Simulation summary

## orthorhombic PtSi, (001) facet, 6.0 Å film
DFT (PBE) results
E<sub>surf</sub>: 1.4 J/m²

## Ge3C (P3m1), (11-20) surface, 7.1 Å film
PBE+D3(BJ) results
remark: doubtful: it includes the strain energy of another functional's geometry
E<sub>surf</sub>: 0.5 J/m²

## ScCu<sub>2</sub>AlO<sub>4</sub> (P-3m1, No. 164), (11-20) facet, 6.0 Å film
DFT-LDA results
E<sub>surf</sub>: 1.2 J/m²

## zinc-blende InP (F-43m), (110) surface, 22.8 Å film
Vashishta (force field) results
E<sub>surf</sub>: 0.6 J/m²
experimental value: surface energy 0.86 J/m² ((110) face, fracture surface energy)

## In2SiS (R3m), (11-20) surface, 8.5 Å film
PET-OMAD-S (machine-learned potential) results
E<sub>surf</sub>: 0.4 J/m²

## ordered Sc<sub>0.6</sub>In<sub>0.4</sub>N (C2/m, No. 12), (100) facet, 14.0 Å film
PET-OMAD-S (machine-learned potential) results
E<sub>surf</sub>: 2.8 J/m²

## TiP (P63/mmc), (11-20) surface, 8.6 Å film
DFT-LDA results
remark: doubtful: it includes the strain energy of another functional's geometry
E<sub>surf</sub>: 2.1 J/m²

## TiCoSi (P-62m, No. 189), (10-10) facet, 20.6 Å film
MACE-MPA-0 (machine-learned potential) results
E<sub>surf</sub>: 2.7 J/m²

## Al<sub>2</sub>B<sub>3</sub>P<sub>5</sub> (Cm, No. 8), (010) facet, 6.8 Å film
PBE+D3 results
remark: doubtful: it includes the strain energy of another functional's geometry
E<sub>surf</sub>: 1.2 J/m²

## MoRu (P-6m2, No. 187), (11-20) facet, 6.9 Å film
DFT (PBE) results
E<sub>surf</sub>: 2.7 J/m²

## ordered InP<sub>0.5</sub>Sb<sub>0.5</sub> (P3m1, No. 156), (11-20) facet, 4.4 Å film
PET-OMAD-S+D3(BJ) (machine-learned potential) results
E<sub>surf</sub>: 0.6 J/m²

## InGaAsSb (P3m1, No. 156), (11-20) facet, 6.5 Å film
DFT (PBE) results
E<sub>surf</sub>: 0.3 J/m²

## antifluorite Na<sub>2</sub>Te, (110) facet, 10.4 Å film
DFT (PBE) results
E<sub>surf</sub>: 0.3 J/m²

## wurtzite ZnO (P6<sub>3</sub>mc, No. 186), (10-10) facet, 11.4 Å film
PBE+D4 results
remark: doubtful: it includes the strain energy of another functional's geometry
E<sub>surf</sub>: 1.1 J/m²

## WC-type NbN (P-6m2, No. 187), (11-20) facet, 5.9 Å film
DFT (PBEsol) results
remark: doubtful: it includes the strain energy of another functional's geometry
E<sub>surf</sub>: 3.1 J/m²

## half-Heusler NbCoSn, (110) facet, 8.3 Å film
PET-OMat-S (machine-learned potential) results
E<sub>surf</sub>: 1.9 J/m²

## ordered PbS<sub>0.5</sub>Se<sub>0.5</sub> (P3m1, No. 156), (11-20) facet, 7.6 Å film
DFT (PBEsol) results
E<sub>surf</sub>: 0.2 J/m²

## orthorhombic CrVO4 (Cmcm), (110) surface, 9.3 Å film
PET-OMat-S (machine-learned potential) results
E<sub>surf</sub>: 1.6 J/m²

## zinc-blende GaBi, (110) facet, 6.8 Å film
DFT (PBE) results
E<sub>surf</sub>: 0.3 J/m²

## sanmartinite (ZnWO<sub>4</sub>), (001) facet, 4.9 Å film
DFT-LDA results
remark: doubtful: it includes the strain energy of another functional's geometry
E<sub>surf</sub>: 1.1 J/m²

## Fe2P-type Pt<sub>2</sub>Ge (P-62m, No. 189), (10-10) facet, 11.7 Å film
SCAN results
remark: doubtful: it includes the strain energy of another functional's geometry
E<sub>surf</sub>: 1.5 J/m²

## NaNCO (R3m, No. 160), (11-20) facet, 3.5 Å film
DFT (PBEsol) results
remark: doubtful: it includes the strain energy of another functional's geometry
E<sub>surf</sub>: 0.2 J/m²

## YScInN3 (I4mm), (110) surface, 4.7 Å film
DFT (PBE) results
E<sub>surf</sub>: 0.8 J/m²

## Cd2SeTe (R3m), (11-20) surface, 8.9 Å film
PBE+D3 results
remark: doubtful: it includes the strain energy of another functional's geometry
E<sub>surf</sub>: 0.4 J/m²

## ferroelectric NaNO<sub>2</sub>, (110) facet, 8.9 Å film
PET-MAD-S 1.6 (machine-learned potential) results
E<sub>surf</sub>: 0.2 J/m²

## TiW (Cmmm, No. 65), (100) facet, 7.9 Å film
r2SCAN meta-GGA results
E<sub>surf</sub>: 2.8 J/m²

## zinc-blende InBi, (110) facet, 19.4 Å film
PET-MAD-S 1.6 (machine-learned potential) results
E<sub>surf</sub>: 0.4 J/m²

## Ag<sub>2</sub>CuAl (Cm, No. 8), (010) facet, 7.4 Å film
DFT (PBEsol) results
E<sub>surf</sub>: 1.4 J/m²

## ilmenite MgSnO<sub>3</sub>, (0001) facet, 18.8 Å film
SCAN results
remark: doubtful: it includes the strain energy of another functional's geometry
E<sub>surf</sub>: 1.1 J/m²

## MgZn<sub>2</sub>SeTe<sub>2</sub> (Imm2, No. 44), (100) facet, 8.5 Å film
PET-OMAD-S (machine-learned potential) results
E<sub>surf</sub>: 0.3 J/m²

## AgAlS<sub>2</sub> (P3m1, No. 156), (11-20) facet, 15.7 Å film
r2SCAN meta-GGA results
remark: doubtful: it includes the strain energy of another functional's geometry
E<sub>surf</sub>: 0.4 J/m²

## Li<sub>2</sub>ScInO<sub>4</sub> (I-4m2, No. 119), (100) facet, 4.2 Å film
DFT (PBEsol) results
E<sub>surf</sub>: 0.8 J/m²